DFT results

HSE06 hybrid DFT predicts that rhombohedral scandium indium nitride ScInN2 (R3m, No. 160) (biaxially strained by -1.5% in the (0001) plane) has a theoretical smallest direct gap of 2.336 eV.
DFT (PBEsol) gives Mg3CaO4 (Cmmm) a theoretical smallest direct gap of 4.065 eV.
HSE06 hybrid DFT predicts that Sb2Se2Te (R-3m) has a theoretical smallest direct gap of 0.722 eV.
DFT (PBEsol) gives rhombohedral cobalt iron oxide CoFeO3 (R3c, No. 161) (using the TiFeO3 cell parameters) a theoretical smallest direct gap of 0.368 eV.
r2SCAN+D3(BJ) gives monoclinic Pt3TeS2Se3 (Cm, No. 8) (-2% [010] uniaxial strain) (remark: doubtful: the gap is so narrow that the bands may be crossed or inverted) a theoretical smallest direct gap of 0.615 eV.
r2SCAN meta-GGA gives Rb2OsO2F4 (C2/m) a theoretical smallest direct gap of 1.659 eV.
B1WC predicts that tetragonal GeSi5 (I-4m2, No. 119) (-0.8% [001] uniaxial strain) has a theoretical smallest direct gap of 1.175 eV.
DFT (PBEsol) gives ScGa2AlN4 (P-42m) a theoretical smallest direct gap of 2.885 eV.
r2SCANh gives tetragonal lithium sodium copper oxide LiNa2CuO2 (I4/mmm, No. 139) a theoretical smallest direct gap of 3.237 eV.
HSE06 hybrid DFT predicts that InGa3Al3As7 (R3m) has a theoretical smallest direct gap of 1.097 eV.
HISS+SOC gives rhombohedral Ge4STe3 (R-3m, No. 166) a theoretical smallest direct gap of 0.369 eV.
HSE06 hybrid DFT predicts that tetragonal lithium scandium gallium sulfide Li2ScGaS4 (I-4, No. 82) has a theoretical smallest direct gap of 4.083 eV.
HSE06 hybrid DFT predicts that monoclinic NaHBrI (Pm, No. 6) has a theoretical smallest direct gap of 4.554 eV.
DFT (PBEsol) predicts that tetragonal rubidium cesium magnesium chloride RbCsMgCl4 (I4mm, No. 107) has a theoretical smallest direct gap of 5.045 eV.
r2SCAN0 gives trigonal aluminum gallium phosphide AlGa3P4 (P3m1, No. 156) (+3.6% shear, axes [0001] and [1-100]) a theoretical smallest direct gap of 3.169 eV.
AM05 gives monoclinic GaSn3C3N (Pm, No. 6) a theoretical smallest direct gap of 0.556 eV.
HSE06 hybrid DFT gives rhombohedral MgCd3SeTe3 (R3m, No. 160) (+3.6% shear, axes [11-20] and [0001]) a theoretical smallest direct gap of 1.619 eV, an energy relative to the unstrained cell of 1.755 meV/atom and a shear stress of 0.472 GPa.
HSE06 hybrid DFT predicts that monoclinic scandium aluminum nitride ScAl3N4 (Pm, No. 6) (biaxially strained by +1% in the (100) plane) has a theoretical smallest direct gap of 4.830 eV.
DFT (PBEsol) predicts that Ga2PSb (I-42d) has a theoretical smallest direct gap of 0.783 eV.
DD-r2SCANH gives K2AcLaSe4 (P2/m) (on the lattice of K2AcLaS4) a theoretical smallest direct gap of 3.623 eV.
r2SCAN meta-GGA gives In4AlAs2Sb3 (Imm2) a theoretical smallest direct gap of 0.192 eV.
r2SCANh gives rhombohedral cadmium tin sulfide CdSnS3 (R-3, No. 148) a theoretical smallest direct gap of 1.795 eV.
DD-RSH-CAM predicts that monoclinic InMoO4F (C2/m, No. 12) has a theoretical smallest direct gap of 7.867 eV.
HSE06 hybrid DFT predicts that tetragonal indium aluminum phosphide InAlP2 (P-4m2, No. 115) (at p = 1.5 GPa) has a theoretical smallest direct gap of 2.107 eV. Experimentally, Al0.5In0.5P (alloy, F-43m) has a smallest direct gap of 2.61 eV (film, 6e+17 carriers per cm³, p-type cladding layer in laser structure, photoreflectance).
mTASK predicts that TiGeO4 (Pmc21) has a theoretical smallest direct gap of 4.146 eV.
HISS+SOC gives rhombohedral In3AlP3Sb (R3m, No. 160) a theoretical smallest direct gap of 0.153 eV.
vdW-DF3-opt2 gives AuNCO (Cmcm) a theoretical smallest direct gap of 1.511 eV.
r2SCAN meta-GGA gives cubic zinc titanium oxide Zn6TiO8 (Fm-3m, No. 225) (-1.5% [111] uniaxial strain) a theoretical smallest direct gap of 2.146 eV.
DFT-LDA gives tetragonal rubidium sodium magnesium arsenide RbNaMg2As2 (P4mm, No. 99) (using the KNaMg2As2 cell parameters) a theoretical smallest direct gap of 1.012 eV.
vdW-DF-cx predicts that tetragonal intermetallic RuIn3 (P4_2/mnm, No. 136) (+1.2% shear, axes [001] and [110]) has a theoretical smallest direct gap of 0.579 eV.
r2SCANh gives β-B2O3 (Cmc2_1, No. 36) a theoretical smallest direct gap of 10.61 eV.
DFT (PBEsol) gives CsRbGeCl4 (I4mm) a theoretical smallest direct gap of 1.382 eV.